Calculated properties

methyl-terminated amorphous SiO2 with residual OH (2.8 Si-CH3 and 1.4 OH per nm²), a model of SiOCH, reaction Ru(chd)(CO)3 → Ru(chd)(CO)2* + CO (Ru(chd)(CO)3 = tricarbonyl(1,3-cyclohexadiene)ruthenium) at a full inhibitor layer of acetic acid (bound by AcOH + OH* → C2H3O2* + H2O; 0.7 per nm²), lateral cell area: 1.45 nm² | optB88-vdW//r2SCAN+rVV10 (remark: not checked against measurements; an unconfirmed saddle; one patch of a glass that a learned potential made; the slab may have a lower form) | transition-state level, with the zero of energy at the separated reactants 0.69 eV | activation energy from the adsorbed state 1.46 eV | inhibitor-induced shift in transition-state energy (inhibited minus uninhibited surface, each at its best site) 0.02 eV
bare Ru(0001), reaction HfCp(OMe)3 → C8H13HfO3* + H* (by C-H scission; HfCp(OMe)3 = (cyclopentadienyl)trimethoxohafnium) at a full inhibitor layer of butanethiol (bound by BuSH → C4H9S* + ½ H2; 5.7 per nm²), less one molecule per cell,, 1.57 nm² cell | rev-vdW-DF2//r2SCAN+rVV10 (remark: not checked against measurements; an unconfirmed saddle) | transition-state level, with the zero of energy at the separated reactants 1.03 eV | activation energy from the adsorbed state 1.58 eV | inhibitor-induced shift in transition-state energy (inhibited minus uninhibited surface, each at its best site) 2.87 eV
bare W(110), reaction MoCl5 → MoCl4* + Cl* at a full inhibitor layer of acetylacetone (enol) (bound by Hacac → C5H7O2* + ½ H2; 2.7 per nm²), less one molecule per cell,, 1.48 nm² cell | r2SCAN+rVV10 (remark: not checked against measurements; from a constrained structure, not a true saddle; other bonds change too) | transition-state level, with the zero of energy at the separated reactants -6.39 eV | activation energy from the adsorbed state 0.38 eV | inhibitor-induced shift in transition-state energy (inhibited minus uninhibited surface, each at its best site) 0.37 eV
amorphous HfO2 with 6.7 OH per nm², reaction O-H* + SiPh(OMe)3 → O-SiPh(OMe)2* + MeOH (SiPh(OMe)3 = trimethoxy(phenyl)silane), 1.19 nm² cell | optB88-vdW//r2SCAN+rVV10 (remark: r2SCAN+rVV10 missed its lab check on barriers; one patch of a glass that a learned potential made; the saddle covers only part of the step) | transition-state level, with the zero of energy at the separated reactants -0.95 eV
amorphous Al2O3 with 7.2 OH per nm², reaction [C2H3O2]* + WCl5 → Cl* + [C2H3O2]WCl4* at a full inhibitor layer of acetic acid (bound by AcOH + OH* → C2H3O2* + H2O; 5.4 per nm²), less one molecule per cell,, 1.11 nm² cell | HSE06-D3(BJ)//r2SCAN+rVV10 (remark: not checked against measurements; from a constrained structure, not a true saddle; one patch of a glass that a learned potential made; the reference layer relaxed to a lower form; the slab has a lower form) | transition-state level, with the zero of energy at the separated reactants 0.12 eV | activation energy from the adsorbed state 1.86 eV
clean (100) surface of TiN, reaction MoO2Br2 → MoO2Br* + Br* at a full inhibitor layer of butanethiol (bound by BuSH → C4H9S* + ½ H2; 5.6 per nm²), less one molecule per cell,, lateral cell area: 1.78 nm² | r2SCAN+rVV10 (remark: not checked against measurements; from a constrained structure, not a true saddle; the inhibitors move aside, over an unknown barrier; the reference layer relaxed to a lower form; the top may be a constrained point on the way into the layer) | transition-state level, with the zero of energy at the separated reactants 0.02 eV | inhibitor-induced shift in transition-state energy (inhibited minus uninhibited surface, each at its best site) 4.22 eV
a-Si3N4 slab terminated by NH2 (4.3 nm⁻²) and NH (4.3 nm⁻²), reaction [C5H7O2]* + Mo(MeCp)(CO)2(NO) → [C5H7O2]Mo(MeCp)(CO)(NO)* + CO (Mo(MeCp)(CO)2(NO) = dicarbonyl(methylcyclopentadienyl)(nitrosyl)molybdenum) at a full inhibitor layer of acetylacetone (enol) (bound by Hacac + NH2* → C5H7O2* + NH3; 3.4 per nm²), less one molecule per cell,, lateral cell area: 1.16 nm² | optB88-vdW//r2SCAN+rVV10 (remark: not checked against measurements; an unconfirmed saddle; its edge-sharing tetrahedra may be unusually reactive; one patch of a glass that a learned potential made; the slab has a lower form) | transition-state level, with the zero of energy at the separated reactants 0.68 eV | activation energy from the adsorbed state 1.71 eV
P-doped amorphous SiO2 (PSG) with eight Si atoms for every P atom (simulation cell Si32P4O74), reaction Si-O + NH3 → Si-NH2 + H-O of one molecule with one Si-O bond, attack on Si bonded to 4 O, cleaving one typical 1.61 Å bond to O that bridges 2 Si at 156° | r2SCAN on r2SCAN+rVV10 geometries (remark: barely checked against measurements; the glass is a bond-switching model; probably about 0.2 eV too low, to judge by coupled cluster on molecules; the attacked bond doesn't fully break; a higher saddle may lie on the way) | ETS (vs. free gas + empty glass) 2.34 eV | activation energy relative to the molecule's lowest-energy state next to the bond 2.29 eV
clean Cu(111), reaction Ru(tmm)(CO)3 → Ru(tmm)(CO)2* + CO* (Ru(tmm)(CO)3 = tricarbonyl(trimethylenemethane)ruthenium) at a full inhibitor layer of hexanethiol (bound by HexSH → C6H13S* + ½ H2; 6.1 per nm²), less one molecule per cell,, lateral cell area: 1.48 nm² | rev-vdW-DF2//r2SCAN+rVV10 (remark: not checked against measurements; an unconfirmed saddle; the inhibitors move aside, over an unknown barrier) | transition-state level, with the zero of energy at the separated reactants 2.59 eV | activation energy from the adsorbed state 3.08 eV | inhibitor-induced shift in transition-state energy (inhibited minus uninhibited surface, each at its best site) 2.66 eV